Computed values

1. orthorhombic InCl (Cmcm, No. 63), +1.5% biaxial strain in the (001) plane, other dimensions held: LMBJ calculated E_gap 1.66 eV